Simulation summary

formula & system & functional & remark & result \\
\hline
Al(CH3CH(CH2)CH3)I adsorbate on the Al3Ta(110) slab with a terminating Al layer & - & rev-vdW-DF2 & this method missed its lab check & ΔE_f [Al(s), CH4(g), HI(g), H2(g) reference] 0.29 eV \\
H atom adsorbed on Ir(111) at an O precoverage of 5.8 nm⁻² & cell cross-section 1.03 nm^2 & optB88-vdW//rev-vdW-DF2 & the same calculation in rev-vdW-DF2 missed its lab check on clean surfaces & E_form (ref. H2(g)) -0.46 eV; shift in adsorption energy vs. the clean surface (positive if weaker) 0.01 eV \\
amorphous In-Ga-Zn oxide (In:Ga:Zn = 4:1:1) & O atom (bonded to 2 In and 1 Ga; 2.61 Å from the defect) at an O vacancy holding two H (charge 0; as two H on metals; the missing O was bonded to 3 In and 1 Ga; nearest metals In at 2.2 Å, In at 2.2 Å, In at 2.2 Å, Ga at 2.3 Å and In at 3.1 Å) & HSE06 on r²SCAN geometries & such values missed their lab check; a learned potential made the glass & ¹⁷O QCC (C_Q) 5.09 MHz \\
gas-phase C2F3Cl fragmenting into CF2CCl and atomic fluorine & parent molecule: chlorotrifluoroethylene & PBE0-D3(BJ)//ωB97X-D3(BJ) & not checked against measurements & bond dissociation energy at 0 K 4.95 eV \\
amorphous indium-zinc oxide (1:3 In:Zn) & O atom (neighbours Zn at 1.91 Å (which has 4 O), Zn at 1.91 Å (4 O), Zn at 1.94 Å (4 O), Zn at 2.05 Å (5 O)), quenched structure 4, no defects, broadening of 1 eV, energy axis shifted so the ZnO peak matches experiment & r²SCAN with half a core hole & such values missed their lab check; a learned potential made the glass & O K-edge onset energy (σ = 0.25 Mb) 532.67 eV; O K-edge absorption centroid position in the 528–548 eV window 539.12 eV; E_peak (O K-edge XAS, peak 1 of 2) 537.0 eV; position of the 2nd of 2 oxygen K-edge absorption peaks 542.8 eV \\
InGaZnO4 (amorphous, low density, 5.24 g/cm³) & In atom (bonded to 6 O; 2.88 Å from the defect) at interstitial H (charge -1; as a hydroxyl; nearest metals Ga at 2.4 Å, Zn at 2.8 Å, In at 2.9 Å, Ga at 3.0 Å and Ga at 3.2 Å) & HSE06 on r²SCAN geometries & such values missed their lab check, which had only other elements; a learned potential made the glass; it may ionize in a larger cell; metals trap two of the electrons, and in HSE06 such forms are almost never as stable as charge +1; includes a lasting rearrangement of the glass & ¹¹⁵In quadrupolar coupling constant C_Q 259 MHz \\
shorted FeCAP made of (001)-oriented Pca21 Hf0.5Zr0.5O2 and W(110) electrodes & bcc W strained to fit an ordered-alloy film of 8 cation layers, sharp interfaces, single domain, P defined relative to cubic fluorite, top-electrode interface with 100% Y substitution in the outermost cation layer and 1/2 O removed per substituent, poled toward the top electrode & r²SCAN+rVV10 & not checked against measurements & out-of-plane electric field E_z inside the film (negative if antiparallel to P) -2.3 MV/cm \\
gas-phase reaction La(acac)3 → La(acac)2 + acac & acac: acetylacetonato & ωB97M-V//PBE0-D3(BJ) & not checked against measurements & bond dissociation enthalpy at 298 K 499.3 kJ/mol; ΔG_r at 298 K and 1 bar 440 kJ/mol; ΔG_r at 500 K and 1 bar 396 kJ/mol; ΔG_r at 700 K and 1 bar 351 kJ/mol \\
gaseous TaEtCl & name: chloro(ethyl)tantalum & ωB97M-V without VV10//ωB97X-D3(BJ) & not checked against measurements; a ground state's spin is unsure & α_iso (static, electronic) 14.8 Å³ \\
zinc blende GaN doped with 16.7% Er on the cation sites & zero stress, one Ga40Er8N48 special quasirandom structure (SQS) & HSE06 on r²SCAN+rVV10 geometries & not checked against measurements & relative energy with respect to the wurtzite phase 49.9 meV per formula unit \\
(001) surface of SnF4 & reaction Sn* + F* + SiI4(g) → SnI* + SiFI3(g) at a top Sn atom (originally bonded to 6 F), 1.65 nm^2 surface supercell & rev-vdW-DF2//r²SCAN+rVV10 & not checked against measurements & ligand uptake energy (negative = exothermic) -1.19 eV \\
noncrystalline SiO2 surface with 4.1 OH per 100 Å² & etch step (*O)2SiF2 + H2S(g) → (*O)SiF2(SH) + *OH (H2S breaking the Si-O back bond; once the site has reacted with 1 HF), site: Si, initial bonds: F 1.57 Å, F 1.58 Å, O 1.60 Å, O 1.61 Å, bond broken: 1.61 Å, cell area: 1.45 nm² & transition-state theory on r²SCAN+rVV10 & this method missed its lab check on barriers; one patch of a glass that a learned potential made; one site of one small amorphous model; the surface is metastable, as it has a lower form & log10 reaction rate (s⁻¹ per free site, from gas, 1 Torr, 25 °C) -19.6; log10 reaction rate (s⁻¹ per free site, from gas, 1 Torr, 250 °C) -10.4; log10 reaction rate (s⁻¹ per free site, from gas, 1 Torr, 600 °C) -5.4; log10 of the rate constant in s⁻¹ for passage from the adsorbed state through the TS at 25 °C -15.7; log10 of the rate constant in s⁻¹ for passage from the adsorbed state through the TS at 250 °C -4.1; log10 of the rate constant in s⁻¹ for passage from the adsorbed state through the TS at 600 °C 2.0 \\